Computed values

## ZrTiAs (I4/mmm), at 5 GPa
r2SCAN meta-GGA results
lattice parameter a: 3.736 angstrom
c: 14.73 angstrom
density ρ: 6.915 g/cm3
avg. NN distance rNN: 2.684 angstrom
minimum first-shell coordination distance d_min of As: 2.667 angstrom
maximum first-shell As–neighbour separation r_max: 2.819 angstrom
measured: ZrTiAs (La2Sb type, I4/mmm) at ambient pressure: a = 3.793, c = 14.802 Å

## Pb3O4 (Pbam), +1.5% biaxial strain in the (100) plane
r2SCAN meta-GGA results
lattice parameter a: 6.902 angstrom
unit-cell edge length b: 10.10 angstrom
c: 3.501 angstrom
density ρ: 9.333 g/cm3
avg. NN distance rNN: 2.237 angstrom
minimum first-shell coordination distance d_min of O: 2.166 angstrom
measured: unstrained Pb3O4 (P42/mbc): density 9.1 g/cm³ (298 K)

## orthorhombic SrPdPt2O6 (Cmmm), under biaxial strain of +4.5% in the (100) plane
r2SCAN meta-GGA results
lattice parameter a: 7.097 angstrom
unit-cell edge length b: 10.88 angstrom
c: 3.364 angstrom
density ρ: 8.698 g/cm3
avg. NN distance rNN: 2.076 angstrom
minimum first-shell coordination distance d_min of Pd: 2.061 angstrom

## H4NF-I, P = 12 GPa
HSE06 hybrid DFT results
lattice parameter a: 4.368 angstrom
c: 5.264 angstrom
density ρ: 1.414 g/cm3
avg. NN distance rNN: 1.112 angstrom
minimum first-shell coordination distance d_min of N: 1.025 angstrom
maximum first-shell N–neighbour separation r_max: 1.029 angstrom
measured: H4NF (wurtzite (B4), P63mc) at ambient pressure: density 1.0092 g/cm³; H4NF (wurtzite, P63mc) at ambient pressure: a = 4.439, c = 7.165 Å (298 K)

## Bi2TeO6 (Ccce)
r2SCAN meta-GGA results
lattice parameter a: 5.657 angstrom
unit-cell edge length b: 16.18 angstrom
c: 5.673 angstrom
density ρ: 8.208 g/cm3
avg. NN distance rNN: 2.049 angstrom
average distance d_avg from Te to the 4 nearest atoms: 1.837 angstrom

## tetragonal LiYS2 (I41/amd)
r2SCAN meta-GGA results
lattice parameter a: 5.430 angstrom
c: 11.18 angstrom
density ρ: 3.222 g/cm3
avg. NN distance rNN: 2.716 angstrom
minimum first-shell coordination distance d_min of Li: 2.716 angstrom
maximum first-shell Li–neighbour separation r_max: 2.867 angstrom

## tetragonal NbCo3Al2 (P4/mmm), P = 20 GPa
r2SCAN meta-GGA results
lattice parameter a: 2.708 angstrom
c: 9.150 angstrom
density ρ: 8.013 g/cm3
avg. NN distance rNN: 2.407 angstrom
minimum first-shell coordination distance d_min of Nb: 2.612 angstrom
maximum first-shell Nb–neighbour separation r_max: 2.708 angstrom

## orthorhombic Ta5Pt (Cmmm)
GGA-PBEsol results
lattice parameter a: 4.582 angstrom
unit-cell edge length b: 13.44 angstrom
c: 3.325 angstrom
density ρ: 17.84 g/cm3
avg. NN distance rNN: 2.780 angstrom